DFT results

| formula | space group | system | functional | incompressibility [GPa] | lab value |
|---|---|---|---|---|---|
| Cd3S2Se | P-3m1, no. 164 | - | r2SCAN | 78 | - |
| LaB6 (lanthanum hexaboride) | Pm-3m, no. 221 | fixed YB6 cell | SevenNet-l3i5 (machine-learned potential) | 204 | unstrained LaB6 (CaB6 type, Pm-3m): bulk modulus = 164 GPa |